Calculated properties

## InGaZnO4 quenched into the amorphous state at 270 K ps⁻¹, O atom (bonded to 1 In, 2 Ga and 1 Zn; to 1 In and 2 Ga without the defect; 3.92 Å from the defect) at an O vacancy holding one H (charge +1; as H on metal; the missing O was bonded to 1 In and 3 Zn; nearest metals Zn at 1.9 Å, Zn at 1.9 Å, Zn at 2.3 Å, In at 2.4 Å and Ga at 3.6 Å)
LAK on r2SCAN geometries results
remark: such values missed their lab check; a learned potential made the glass
quadrupole coupling C_Q of ¹⁷O: 2.63 MHz

## α-cristobalite SiO2(101) slab bearing 4.9 single silanols (≡Si-OH) per square nanometer of surface, band of the scissor of SiH2 bonded to I and O (one mode per cell) at the reacting site before the step O-SiH2I* + H2O → O-SiH2(OH)* + HI (earlier: SiH2I2 binds at O-H and loses I as HI), 1.6 nm² cell
r2SCAN+rVV10 results
remark: not checked against measurements
infrared intensity (per cell, field normal to the surface): 7.5 km/mol